DFT results

r2SCAN run on monoclinic palladium aluminum selenide Pd8AlSe2 in C2/m finished: unscreened Drude plasma frequency ħω_p = 3.28 eV, lowest unscreened intraband plasma energy over electric-field directions = 2.69 eV, plasmonic FOM (−Re ε/Im ε) at 633 nm = 0.26, fraction of incident sunlight absorbed by an opaque specimen = 41 %, T_lum (film thickness 10 nm) = 28 %, spectral extent of optical hyperbolicity = 0.00 eV
r2SCAN run on Mg2Ir2Al in P4/mbm finished: unscreened Drude plasma frequency ħω_p = 4.02 eV, lowest unscreened intraband plasma energy over electric-field directions = 2.62 eV, ħω of the lowest plasmon = 14.59 eV, threshold photon energy ħω_ib for interband absorption = 0.71 eV, fraction of incident sunlight absorbed by an opaque specimen = 50 %, T_lum (film thickness 10 nm) = 23 %
r2SCAN run on monoclinic intermetallic Ca8Ag2Al in C2/m finished: unscreened Drude plasma frequency ħω_p = 2.46 eV, lowest unscreened intraband plasma energy over electric-field directions = 2.22 eV, ħω of the lowest plasmon = 9.87 eV, plasmonic FOM (−Re ε/Im ε) at 633 nm = 1.0, fraction of incident sunlight absorbed by an opaque specimen = 31 %, T_lum (film thickness 10 nm) = 47 %
r2SCAN+rVV10 run on orthorhombic lanthanum nickel selenide La2NiSe in Cmcm finished: unscreened Drude plasma frequency ħω_p = 2.56 eV, lowest unscreened intraband plasma energy over electric-field directions = 1.34 eV, ħω of the lowest plasmon = 11.65 eV, plasmonic FOM (−Re ε/Im ε) at 633 nm = 0.07, fraction of incident sunlight absorbed by an opaque specimen = 46 %, T_lum (film thickness 10 nm) = 41 %
r2SCAN run on orthorhombic intermetallic CeNi in Cmcm finished: unscreened Drude plasma frequency ħω_p = 3.92 eV, lowest unscreened intraband plasma energy over electric-field directions = 3.24 eV, ħω of the lowest plasmon = 13.02 eV, plasmonic FOM (−Re ε/Im ε) at 633 nm = 0.05, fraction of incident sunlight absorbed by an opaque specimen = 41 %, T_lum (film thickness 10 nm) = 20 %
r2SCAN run on tetragonal intermetallic ZrRu4Sn3 in I4/mmm finished: unscreened Drude plasma frequency ħω_p = 2.44 eV, lowest unscreened intraband plasma energy over electric-field directions = 1.90 eV, ħω of the lowest plasmon = 18.99 eV, fraction of incident sunlight absorbed by an opaque specimen = 52 %, T_lum (film thickness 10 nm) = 22 %, spectral extent of optical hyperbolicity = 0.00 eV
r2SCAN run on orthorhombic intermetallic Ba2CuAl in Amm2 finished: unscreened Drude plasma frequency ħω_p = 2.44 eV, lowest unscreened intraband plasma energy over electric-field directions = 1.82 eV, ħω of the lowest plasmon = 8.10 eV, plasmonic FOM (−Re ε/Im ε) at 633 nm = 0.02, fraction of incident sunlight absorbed by an opaque specimen = 48 %, T_lum (film thickness 10 nm) = 32 %
r2SCAN run on orthorhombic lanthanum nickel germanide LaNiGe2 in Cmcm finished: unscreened Drude plasma frequency ħω_p = 4.26 eV, lowest unscreened intraband plasma energy over electric-field directions = 3.30 eV, ħω of the lowest plasmon = 15.01 eV, fraction of incident sunlight absorbed by an opaque specimen = 47 %, T_lum (film thickness 10 nm) = 29 %, spectral extent of optical hyperbolicity = 0.00 eV
r2SCAN run on hexagonal yttrium aluminum silicide Y3Al4Si2 in P-62m finished: unscreened Drude plasma frequency ħω_p = 2.32 eV, lowest unscreened intraband plasma energy over electric-field directions = 2.01 eV, ħω of the lowest plasmon = 15.18 eV, fraction of incident sunlight absorbed by an opaque specimen = 42 %, T_lum (film thickness 10 nm) = 15 %, spectral extent of optical hyperbolicity = 0.00 eV
r2SCAN run on monoclinic intermetallic Mg4Ag2In5 in P2/m finished: unscreened Drude plasma frequency ħω_p = 6.39 eV, lowest unscreened intraband plasma energy over electric-field directions = 5.65 eV, ħω of the lowest plasmon = 10.75 eV, plasmonic FOM (−Re ε/Im ε) at 633 nm = 1.8, fraction of incident sunlight absorbed by an opaque specimen = 15 %, T_lum (film thickness 10 nm) = 18 %
r2SCAN+rVV10 run on rhombohedral calcium iridium boride Ca2IrB in R3m finished: unscreened Drude plasma frequency ħω_p = 4.12 eV, lowest unscreened intraband plasma energy over electric-field directions = 2.48 eV, ħω of the lowest plasmon = 8.98 eV, fraction of incident sunlight absorbed by an opaque specimen = 44 %, T_lum (film thickness 10 nm) = 46 %, spectral extent of optical hyperbolicity = 0.00 eV
r2SCAN run on orthorhombic strontium lanthanum gold silicide SrLaAuSi3 in Fmmm finished: unscreened Drude plasma frequency ħω_p = 2.95 eV, lowest unscreened intraband plasma energy over electric-field directions = 2.46 eV, ħω of the lowest plasmon = 13.47 eV, fraction of incident sunlight absorbed by an opaque specimen = 54 %, T_lum (film thickness 10 nm) = 24 %, spectral extent of optical hyperbolicity = 0.00 eV
r2SCAN run on monoclinic intermetallic Pd8CuZn2 in C2/m finished: unscreened Drude plasma frequency ħω_p = 4.00 eV, lowest unscreened intraband plasma energy over electric-field directions = 3.56 eV, plasmonic FOM (−Re ε/Im ε) at 633 nm = 0.50, fraction of incident sunlight absorbed by an opaque specimen = 33 %, T_lum (film thickness 10 nm) = 25 %, spectral extent of optical hyperbolicity = 0.00 eV
r2SCAN run on tetragonal intermetallic ZrMo3 in P4/mmm finished: unscreened Drude plasma frequency ħω_p = 7.39 eV, lowest unscreened intraband plasma energy over electric-field directions = 6.91 eV, ħω of the lowest plasmon = 10.83 eV, plasmonic FOM (−Re ε/Im ε) at 633 nm = 0.22, fraction of incident sunlight absorbed by an opaque specimen = 34 %, T_lum (film thickness 10 nm) = 18 %
r2SCAN run on tetragonal lanthanum hafnium platinum germanide La2HfPt4Ge3 in P-4m2 finished: unscreened Drude plasma frequency ħω_p = 3.00 eV, lowest unscreened intraband plasma energy over electric-field directions = 2.39 eV, ħω of the lowest plasmon = 14.62 eV, fraction of incident sunlight absorbed by an opaque specimen = 49 %, T_lum (film thickness 10 nm) = 35 %, spectral extent of optical hyperbolicity = 0.00 eV
r2SCAN run on tetragonal Ga1 La1 Ni1 Rh1 Sb1 in P4/nmm finished: unscreened Drude plasma frequency ħω_p = 3.47 eV, lowest unscreened intraband plasma energy over electric-field directions = 2.60 eV, ħω of the lowest plasmon = 13.89 eV, fraction of incident sunlight absorbed by an opaque specimen = 45 %, T_lum (film thickness 10 nm) = 32 %, spectral extent of optical hyperbolicity = 0.00 eV